Simulation summary

Task: estimate the r2SCAN result for triclinic GdCuGe24Si32BP5 (P1, No. 1) (remark: the magnetic order is undecided).
Answer: net moment 0.1 μB per atom

Q: What does RPBE give for rhombohedral Hf3TaC4(01-18) (R-3m, No. 166) (slab: large)?
A: The adsorption energy of H by RPBE is -0.26 eV.

Task: estimate the r2SCAN result for trigonal Ti7V2Sn2C8 (P-3m1, No. 164).
Answer: bulk modulus 194 GPa

Task: estimate the r2SCAN+U result for orthorhombic Ca7Cu8NiO16 (Amm2, No. 38).
Answer: density 4.90 g/cm³ and energy above competing phases 53 meV/atom